Q: What does r²SCAN give for BaGd2NiO5 (Immm, No. 71)?
A: The mean surface energy of the equilibrium shape is 1.11 J/m², the flatness of the equilibrium shape is 1.02 and the formation energy of a 5 nm particle is -2.860 eV per atom.

Q: What does r²SCAN give for Sr2GeSiAs4 (C2/c)?
A: The formation energy is -0.73 eV/atom.

Task: estimate the r²SCAN result for the (2-1-11) face of ZnBe2S3 (P31, No. 144).
Answer: surface energy 0.71 J/m2

Q: What does HSE give for Zn3TeI4 (I-4m2, No. 119)?
A: The calculated least direct gap is 3.03 eV and the calculated band gap with spin-orbit coupling is 2.71 eV.

Q: What does r²SCAN give for MgTi2N (P-3m1, No. 164) (remark: the magnetic order is undecided)?
A: The magnetic moment is 0.05 μB/atom.

Q: What does HSE06 with spin-orbit coupling where it matters, at 300 K give for Ca3MgCdO5 (Cm, No. 8)?
A: The density-of-states mass of the electrons in HSE06 is 0.40 mₑ.

Q: What does band alignment in G0W0 (on r2SCAN's bands) give for the (100) surface of BaPr2Lu2O7 (Cmc21) (against: Si) (remark: from the mean of two faces 0.5 eV apart; 4f levels left out)?
A: The ionisation energy by G0W0 is 5.24 eV, the electron affinity by G0W0 is -0.89 eV, the barrier for electrons from silicon by G0W0 at the most stable face is 5.51 eV, the barrier for holes from silicon by G0W0 at the most stable face is -0.70 eV and the limiting barrier from silicon by G0W0 is -0.70 eV.

Task: estimate the r²SCAN result for the (110) face of Mn3Os4Si (Im-3m, No. 229).
Answer: surface energy 2.70 J/m2

Q: What does r²SCAN give for the (110) face of Ni5Pt4 (I4/mmm, No. 139)?
A: The surface energy is 1.94 J/m2.

Q: What does r²SCAN give for the (01-12) face of Ca3Sc4O9 (R3, No. 146)?
A: The surface energy is 1.23 J/m2.

Q: What does r²SCAN give for LiIr2Sn2Ge2 (R-3m, No. 166)?
A: The formation energy is -0.24 eV/atom.

Q: What does an estimate of Ce³⁺'s light (r2SCAN+U ΔSCF and a learned potential's force constants) give for LaYI4Br2 (C2)?
A: The estimated Stokes shift of Ce³⁺ is 0.12 eV and the estimated width of each of Ce³⁺'s two emission bands at 300 K is 130 meV.

Task: estimate the r²SCAN result for the neutral Cd vacancy in Li18Cd11Sn9SbHS39 (P1, No. 1).
Answer: change of the net moment by a vacancy 0.00 μB

Task: estimate the r²SCAN result for the (110) face of MgZr2N3 (I4/mmm, No. 139).
Answer: surface energy 1.43 J/m2

Task: estimate the HSE result for AcWN3 (R3c).
Answer: calculated band gap 1.85 eV

Q: What does GGA-PBEsol give for Hf2GaC (P63/mmc)?
A: The density is 11.44 g/cm³, the energy above competing phases is 6 meV/atom and the states at Fermi level is 0.27 per eV per atom.

Task: estimate the r²SCAN result for the (100) face of BaCo2P4 (I4/mmm, No. 139).
Answer: surface energy 0.84 J/m2

Task: estimate the r2SCAN, with faces that a learned potential relaxed and DFT didn't result for LiMg2Cu3 (P63/mmc, No. 194) (face: (0 0 1)).
Answer: formation energy of a 5 nm particle, from slabs that a learned potential relaxed and DFT didn't 0.026 eV per atom

Task: estimate the r²SCAN result for the (201) surface of Li2WReN4 (Pmma).
Answer: surface energy 1.69 J/m2

Q: What does r²SCAN give for LiCu6O8 (Fm-3m, No. 225) (remark: the magnetic order is undecided)?
A: The largest atomic moment is 0.32 μB, the magnetisation is 0.20 T, the size of the spin polarisation at Fermi level is 65 % and the lead of parallel spins over the best other order is 3 meV per magnetic atom.

Q: What does r²SCAN give for Co6Pt18BP3 (P4/mmm)?
A: The formation energy is -0.24 eV/atom.

Task: estimate the r²SCAN result for the neutral Al vacancy in aluminum arsenide (AlAs).
Answer: change of the net moment by a vacancy 2.97 μB

Task: estimate the r2SCANh result for GaAl4Cr2V5O18 (P-1, No. 2).
Answer: magnetic moment 0.00 μB/atom

Task: estimate the r²SCAN result for KNaCa2Gd4Al2Ti2O16 (Cmm2, No. 35) (remark: the magnetic order is undecided).
Answer: magnetic moment 0.00 μB/atom